DFT results

Si dangling bond with three Si back-bonds in the presence of added SH, near the HfO₂/Si(001) interface (0.7 Å into the silicon from its lower (001) interface with HfO₂ (interface 2)) was studied in r²SCAN (remark: one site in one model; the site was built around H, so may be tight; a lower structure may be missing; the passivant also bonds to other atoms; a nearby site is lower; a lower state of another sort isn't counted; its depth differs with its charge; not checked against measurements), where its binding energy (positive if bound) relative to a free SH radical (charge 0 before and after) equals 3.77 eV, its binding energy (positive if bound) relative to a free SH radical (Fermi level at the VBM of Si) equals 3.62 eV, its binding energy (positive if bound) relative to a free SH radical (Fermi level at mid-gap of Si) equals 3.24 eV and its binding energy (positive if bound) relative to a free SH radical (Fermi level at the CBM of Si) equals 2.86 eV.
Within HSE, the Ge_2O≡Ge• dangling bond with added SH, near the HfO₂/Ge(001) interface (0.3 Å into the germanium from its lower (001) interface with HfO₂ (interface 2)) (remark: one site in one model; the site was built around H, so may be tight; a lower structure may be missing; the passivant also bonds to other atoms; not checked against measurements) is found to have a binding energy (positive if bound) relative to a free SH radical (Fermi level at the VBM of Ge) of 1.70 eV.
a Si dangling bond (backed by three N) with added SH near the interface of Si3N4 on the polar faces of GaN (1.0 Å into the amorphous Si3N4 from interface 2, the N face, (000-1), of GaN against Si3N4) was studied in HISS (remark: one site in one model; the site was built around H, so may be tight; a lower structure may be missing; the passivant also bonds to other atoms; a nearby site is lower; a lower state of another sort isn't counted; not checked against measurements), where its binding energy (positive if bound) relative to a free SH radical (charge 0 before and after) equals 2.81 eV and its binding energy (positive if bound) relative to a free SH radical (Fermi level at the CBM of GaN) equals 2.54 eV.
an As dangling bond backed by one each of As, Ga and In, with a SH group added, near the interface of Al₂O₃ on As-terminated In₀.₅Ga₀.₅As(001) (bottom As-terminated (001) In₀.₅Ga₀.₅As/Al₂O₃ interface #2, site 1.3 Å into In₀.₅Ga₀.₅As) was studied in r²SCAN (remark: one site in one model; the site was built around H, so may be tight; a lower structure may be missing; the passivant doesn't stay bonded at the defect; the defect moves or rebonds away from this site; its depth differs with its charge; not checked against measurements), where its binding energy (positive if bound) relative to a free SH radical (charge -1 before and after) equals 1.39 eV.
an O vacancy with added SH near the interface of amorphous SiO₂ on amorphous InGaZnO₄ (z = 0.8 Å into amorphous InGaZnO₄, with z = 0 at interface 1) was studied in r²SCAN (remark: one site in one model; the passivant doesn't stay bonded at the defect; includes a wider rearrangement of the stack; not checked against measurements), where its binding energy (positive if bound) relative to a free SH radical (charge +1 before and after) equals 4.60 eV.